Computed values

BaSi2 (P6/mmm) was studied in PBEsol+SOC, where its D(E) averaged from about 0.4 eV below to about 0.4 eV above EF equals 0.524 states/eV per atom.
Ga2BP3 (Cm) was studied in DFT (r2SCAN), where its electron effective mass equals 0.31 m₀.
Re substituting for Nb in WNbS4 (P-6m2) (1 in 4) was studied in r2SCAN+D3(BJ), where its D(E) averaged from about 0.4 eV below to about 0.4 eV above EF equals 0.146 states/eV per atom.
Arsenic-site antimony (site 1 of 2) in Ga₃NPAs (Cm, no. 8) (1 in 6) was studied in DFT (r2SCAN), where its cell length a equals 12.29 Å, its lattice parameter b equals 3.701 Å, its unit-cell edge length c equals 10.37 Å, its mean dopant-site bond length (CN = 4) equals 2.543 Å and its lattice volume change on a per-atom basis equals 1.513 %.
Within r2SCAN-L, indium-site mercury in AgCuInGaSe₄ (I4̄, no. 82) (1 in 4) (remark: doubtful: it includes the strain energy of another functional's geometry) is found to have a substitution energy of 1.51 eV.
Within DFT (r2SCAN), neutral antisite aluminum on the vanadium sublattice (3-fold site) in V₃AlC₂ (P6₃/mmc, no. 194) (48-atom cell) is found to have a D(E) averaged from about 0.4 eV below to about 0.4 eV above EF of 0.466 states/eV per atom.
Within hybrid DFT (HSE06), Hf₄SbAs₂P (P6̄m2, no. 187) (remark: doubtful: it includes the strain energy of another functional's geometry) is found to have an E_f of -1.08 eV/atom.
Mn5Si3-type Y₅Si₃ was studied in hybrid DFT (HSE06), where its D(E) averaged from about 0.4 eV below to about 0.4 eV above EF equals 0.431 states/eV per atom.
Within BLYP, a neutral zinc vacancy in CrCo₂Zn₂ (I4/mmm, no. 139) (25-atom cell, from the pure elements) (remark: doubtful: it includes the strain energy of another functional's geometry) is found to have a ΔEf of 0.08 eV.
Within PET-OMat-S (machine-learned potential), GaAlAsSb (Pmc2₁, no. 26) (remark: without LO-TO splitting) is found to have an ω_max(Γ) of 336 cm⁻¹.
The (110) surface plane of Au₅Cu₄Ge (P4/mmm, no. 123) (8.8 Å film) was studied in DFT (r2SCAN) (remark: doubtful), where its D(E) averaged from about 0.2 eV below to about 0.2 eV above EF equals 0.332 states/eV per atom.
The (112̄0) surface plane of Ag₂Al₇ (P3̄1m, no. 162) (7.6 Å film) was studied in DFT (r2SCAN), where its average nearest-neighbor distance equals 2.684 Å, its distance between the top and bottom atomic planes of the slab equals 6.253 Å and its min. internuclear distance equals 2.645 Å.
The (110) surface plane of MnCu₃Al₄ (P4/mmm, no. 123) (10.3 Å film) was studied in DFT (r2SCAN), where its average nearest-neighbor distance equals 2.544 Å, its distance between the top and bottom atomic planes of the slab equals 8.399 Å and its min. internuclear distance equals 2.489 Å.
Ta substituting for Ca in CaIrAl4Si2 (P4/mmm) (1 in 4) was studied in DFT (PBEsol), where its D(E) averaged from about 0.4 eV below to about 0.4 eV above EF equals 0.354 states/eV per atom.
Mn₄NiAuN₂ (P6̄m2, no. 187) was studied in HSEsol, where its D(E) averaged from about 0.2 eV below to about 0.2 eV above EF equals 0.352 states/eV per atom, its degree of spin polarisation around EF equals -23.00 % and its largest on-site spin moment equals 3.020 Bohr magnetons.
Within HSEsol, Mg₃Cd₅S₆Se₂ (Cm, no. 8) is found to have a calculated largest eigenvalue gap in the neighborhood of the Fermi level of 2.322 eV and a calculated HOMO-LUMO gap of 2.322 eV.
Pb₇S₅Se₂ (P1̄, no. 2) was studied in SevenNet-l3i5 (machine-learned potential), where its bulk elastic modulus equals 50 GPa.
Within DFT (r2SCAN), the (100) surface plane of Y₂Sc₂CSb₂ (I4/mmm, no. 139) (8.9 Å film) is found to have a D(E) averaged from about 0.2 eV below to about 0.2 eV above EF of 0.718 states/eV per atom.
BaZnInGa2 (Imm2) was studied in hybrid DFT (HSE06), where its D(E) averaged from about 0.2 eV below to about 0.2 eV above EF equals 0.314 states/eV per atom.
Within r2SCAN+rVV10, a sheet of GeSSe (Pmm2) (1 layer) (remark: doubtful) is found to have a VBM depth below vacuum of 4.77 eV.
A neutral platinum vacancy (10-fold site) in Pt₅InBi (P4/mmm, no. 123) (28-atom cell) was studied in hybrid DFT (HSE06), where its D(E) averaged from about 0.4 eV below to about 0.4 eV above EF equals 0.253 states/eV per atom.
A sheet of Ti2MnTe6 (C2/m) (1 layer) was studied in TM (remark: doubtful: it includes the strain energy of another functional's geometry), where its E_f equals -0.53 eV/atom.
GeSi₁₃ (Cm, no. 8) was studied in DFT (PBEsol), where its cell length a equals 16.81 Å, its lattice parameter b equals 3.861 Å and its unit-cell edge length c equals 9.448 Å.
Within rVV10, TaSn₂S₄Se₂ (C2/m, no. 12) is found to have a cell volume per atom of 24.2 Å³ per atom.